| compound | case | functional | remark | result |
|---|---|---|---|---|
| the gas-phase dissociative electron attachment e⁻ + Rh(OAc)3 → Rh(OAc)2⁻ + OAc | - | B2GP-PLYP-D3(BJ)//ωB97X-D3(BJ) | not checked against measurements | thermochemical reaction threshold ΔE(0 K) 1.29 eV |
| O vacancy in the vicinity of the a-Al2O3/a-ZrO2 interface | layer: amorphous Al2O3, distance from interface 2: 1.1 Å, bonded atoms: 2 Al + 1 Zr | HSE06 | one site in one model; a metastable level; a lower structure may be missing; this method missed its lab check; includes rebonding | vertical transition level relative to the a-ZrO2 valence band maximum, q = +1 → +2 1.92 eV; E_relax after vertical transition (+1 → +2) 2.28 eV; ΔQ between the relaxed geometries of charge states +2 and +1 6.2 amu^½ Å |
| WF2Cl⁺ formation from gas-phase WF3Cl (e⁻ + WF3Cl → WF2Cl⁺ + F + 2e⁻) | - | CCSD(T)//ωB97X-D3(BJ) | not checked against measurements; a ground state's spin is unsure | thermochemical reaction threshold ΔE(0 K) 13.56 eV |
| zinc(II) oxide (ZnO) | substitutional C impurity at the O site (C_{O}), +1 charge state, S = 3/2, near-C3v symmetry | PBEsol on HSE06 geometries | this charge is never the stable one | summed spin population Σρ(C) 1.71 electrons; summed spin population Σρ(O) 0.73 electrons; summed spin population Σρ(Zn) 0.56 electrons |
| non-crystalline Si3N4 with 4.3 surface NH2 and 4.3 surface NH per square nanometer | reaction Mo(CO)6 → MoC6O6(NH2)* (in which the surface's Si-N bond parts, with what it took from the surface in brackets) at a full inhibitor layer of butylamine (bound by BuNH2 → C4H11N*; 1.7 per nm²), less one molecule per cell,, 10 Pa gas pressure, 1.16 nm² cell | transition-state theory on HSE06-D3(BJ)//r2SCAN+rVV10 | not checked against measurements; its edge-sharing tetrahedra may be unusually reactive; one patch of a glass that a learned potential made; the slab has a lower form; with estimated vibrations | log₁₀ of the net reaction rate per surface site (s⁻¹) at 150 °C, side reactions ignored -9.2; log₁₀ of the net reaction rate per surface site (s⁻¹) at 250 °C, side reactions ignored -7.8; log₁₀ of the net reaction rate per surface site (s⁻¹) at 350 °C, side reactions ignored -7.0 |
| a-HfO2 (6.7 OH/nm²) | reaction O-H* + HfCp(OMe)3 → O-Hf(C5H5)(OMe)2* + MeOH (HfCp(OMe)3 = (cyclopentadienyl)trimethoxohafnium), supercell area of 1.19 nm² | rev-vdW-DF2//r2SCAN+rVV10 | r2SCAN+rVV10 missed its lab check on barriers; one patch of a glass that a learned potential made | activation barrier from the adsorbed state 0.78 eV; apparent activation energy relative to the separated reactants -1.50 eV |
| 4H-SiC(0001) surface with each topmost Si atom terminated by one H | band of the bend of SiH bonded to three C (8 modes per cell) at the reacting site before the step Si-H* + SiMe3(NMe2) → Si-SiMe3* + HNMe2, simulation cell of 1.0 nm² | r2SCAN+rVV10 | not checked against measurements | absolute IR intensity A per cell (E-field perpendicular to the surface) 0.0 km/mol |
| bare Ru(0001) | tetrakis(ethylmethylamido)hafnium adsorbed on a full inhibitor layer of aniline (bound by aniline → C6H6N* + ½ H2; 1.9 per nm²), less one molecule per cell,, 1.57 nm² cell | transition-state theory on rev-vdW-DF2//r2SCAN+rVV10 | not checked against measurements; with estimated vibrations | Arrhenius desorption activation energy of the intact molecule at 250 °C 2.45 eV; log10(k_des/s⁻¹) for molecular desorption at 150 °C -5.4; log10(k_des/s⁻¹) for molecular desorption at 250 °C 0.2; log10(k_des/s⁻¹) for molecular desorption at 350 °C 4.0 |